First-principles data

When rhombohedral O24P6Sb2Ti3V [R3, No. 146] is calculated with r2SCAN+U, the effective density of valence states at 300 K is 1.5e+21 per cm³, the distance to the next valence band of its spin is 0.00 eV and the distance to the valence top of the other spin is 0.74 eV.
We ran r2SCAN+U on triclinic Al19CrO30 [P1, No. 1] and found that its effective density of valence states at 300 K is 3.5e+20 per cm³, its distance to the next valence band of its spin is 0.06 eV and its distance to the valence top of the other spin is 1.05 eV.
When triclinic silver(II) triflate [P-1, No. 2] is calculated with r2SCAN+rVV10, the effective density of valence states at 300 K is 3.2e+20 per cm³ and the distance to the next valence band of its spin is 0.01 eV.
We ran r2SCAN+U on tetragonal CrO6ScTa [P4_2nm, No. 102] and found that its effective density of valence states at 300 K is 5.4e+19 per cm³, its distance to the next valence band of its spin is 0.00 eV and its distance to the valence top of the other spin is 0.19 eV.
We ran r2SCAN+rVV10 on monoclinic N3O9Yb [P2_1/c, No. 14] and found that its effective density of valence states at 300 K is 8.8e+20 per cm³ and its distance to the next valence band of its spin is 0.01 eV.
When monoclinic CrMn2O12P3 [C2/c, No. 15] is calculated with r2SCAN+U, the effective density of valence states at 300 K is 1e+20 per cm³, the distance to the next valence band of its spin is 0.29 eV and the distance to the valence top of the other spin is 0.03 eV.
When VOF2 [P1] is calculated with r2SCAN+U, the effective density of valence states at 300 K is 9e+20 per cm³, the distance to the next valence band of its spin is 0.02 eV and the distance to the valence top of the other spin is 0.09 eV.
When monoclinic La2Li3PuSe6 [C2/m, No. 12] is calculated with r2SCAN+rVV10, the effective density of valence states at 300 K is 6.9e+20 per cm³, the distance to the next valence band of its spin is 0.09 eV and the distance to the valence top of the other spin is 0.88 eV.
When tetragonal iron mercury thiocyanate [I-4, No. 82] is calculated with r²SCAN, the effective density of valence states at 300 K is 7e+20 per cm³, the distance to the next valence band of its spin is 1.67 eV and the distance to the valence top of the other spin is 1.46 eV.
When trigonal Cl6KLiRu [P-31c, No. 163] is calculated with r2SCAN+rVV10, the effective density of valence states at 300 K is 7.5e+20 per cm³, the distance to the next valence band of its spin is 0.00 eV and the distance to the valence top of the other spin is 0.57 eV.
We ran r2SCAN+U+rVV10 on K2Ag2NiCl6 [C2/m] and found that its effective density of valence states at 300 K is 3.7e+20 per cm³, its distance to the next valence band of its spin is 0.11 eV and its distance to the valence top of the other spin is 0.00 eV.
We ran r²SCAN on orthorhombic B2EuK3O6 [Pnnm, No. 58] and found that its effective density of valence states at 300 K is 8e+19 per cm³, its distance to the next valence band of its spin is 0.00 eV and its distance to the valence top of the other spin is 0.17 eV.
We ran r²SCAN on orthorhombic CeCrS3 [Pnma, No. 62] and found that its effective density of valence states at 300 K is 3.6e+20 per cm³, its distance to the next valence band of its spin is 0.01 eV and its distance to the valence top of the other spin is 0.03 eV.
When tetragonal Bi2FeNiTi2 [I-42d, No. 122] is calculated with r²SCAN, the effective density of valence states at 300 K is 1.7e+20 per cm³, the distance to the next valence band of its spin is 0.00 eV and the distance to the valence top of the other spin is 0.15 eV.
We ran r²SCAN on monoclinic Gd3La13O24 [C2, No. 5] and found that its effective density of valence states at 300 K is 4.8e+20 per cm³, its distance to the next valence band of its spin is 0.00 eV and its distance to the valence top of the other spin is 0.02 eV.
We ran r2SCAN+U+rVV10 on NiSb2F12 [P-1] and found that its effective density of valence states at 300 K is 2e+21 per cm³ and its distance to the next valence band of its spin is 0.02 eV.